Calculated properties

crystal, space group, case, method, remark, result
BN (boron nitride), "F-43m, #216", "(111) intrinsic stacking fault, ε_⊥ = +3% (tension positive), energies as enthalpies at the resulting constant normal stress", r2SCAN, -, "excess volume per unit fault area, ΔV/A 0.033 angstrom; fault-induced potential step ΔV (electron potential energy), crossing towards the cation face 0.081 eV"
random hcp Ru0.917Al0.083 at half of a 1/3[1-100] displacement on (0001), -, local composition same as the bulk alloy (unsegregated), r2SCAN, this method probably overstates the magnetism; rough, expansion perpendicular to the fault plane 0.09 angstrom
GaP (gallium(III) phosphide), "P63mc, #186", (10-10) inversion domain boundary with the IDB* structure, r2SCAN, -, "excess volume per unit fault area, ΔV/A 0.072 angstrom"
Zr (zirconium), "P63/mmc, #194", "(0001) intrinsic stacking fault with ...ABABCACA... stacking, ε_∥ = +2% (biaxial, in-plane, tension positive)", r2SCAN, rough, "excess volume per unit fault area, ΔV/A 0.06 angstrom"
Ge (germanium), "P63/mmc, #194", (0001) intrinsic stacking fault with ...ABABCACA... stacking, r2SCAN, -, "excess volume per unit fault area, ΔV/A -0.05 angstrom"
InP (indium(III) phosphide), "F-43m, #216", "(110) antiphase boundary, offset in-plane from the ideal structure, biaxially tensile-strained by 2% parallel to the plane", r2SCAN, -, "excess volume per unit fault area, ΔV/A 0.015 angstrom"
InN, P63mc, "I2 stacking fault on (0001), under 2% compressive biaxial strain in the plane", r2SCAN, -, "excess volume per unit fault area, ΔV/A 0.025 angstrom; fault-induced potential step ΔV (electron potential energy), crossing towards the cation face -0.134 eV"
the midpoint of the slip by 1/2[1-11] on (110) in a random bcc W0.917Si0.083 alloy, -, without segregation, r2SCAN, rough, expansion perpendicular to the fault plane 0.16 angstrom
the midpoint of the slip by 1/6[11-2] on (111) in a random fcc Al0.917Ga0.083 alloy, -, without segregation, r2SCAN, rough, expansion perpendicular to the fault plane 0.11 angstrom
Si (elemental silicon), "P63/mmc, #194", "four-layer ABC-stacked (cubic) inclusion on (0001), two-interface total", r2SCAN, -, "excess volume per unit fault area, ΔV/A -0.096 angstrom"
SiC (carborundum), "F-43m, #216", "(111) intrinsic stacking fault, n-type, carrier concentration 2×10²⁰ cm⁻³", r2SCAN, -, "excess volume per unit fault area, ΔV/A 0.017 angstrom"
GaAs, F-43m, "antiphase boundary on (110), after sliding sideways from the ideal structure, under 2% compressive biaxial strain in the plane", r2SCAN, -, "excess volume per unit fault area, ΔV/A 0.046 angstrom"
CdTe (cadmium(II) telluride), "F-43m, #216", "(111) intrinsic stacking fault, 2% biaxial compressive strain in the plane", r2SCAN, -, "excess volume per unit fault area, ΔV/A 0.013 angstrom; fault-induced potential step ΔV (electron potential energy), crossing towards the cation face 0.003 eV"
AlP (aluminium phosphide), "F-43m, #216", "four-layer hexagonal inclusion on (111), two-interface total", r2SCAN, -, "excess volume per unit fault area, ΔV/A 0.04 angstrom; fault-induced potential step ΔV (electron potential energy), crossing towards the cation face 0.133 eV"
Cu (copper), "Fm-3m, #225", "(111) intrinsic stacking fault, normal strain of −3% across the plane (negative = compressive), σ_⊥ held at the resulting value and its work included", r2SCAN, rough, "excess volume per unit fault area, ΔV/A 0.01 angstrom"
Ru (ruthenium metal), "P63/mmc, #194", extrinsic-type stacking fault on the (0001) plane, r2SCAN, rough, "excess volume per unit fault area, ΔV/A 0.12 angstrom"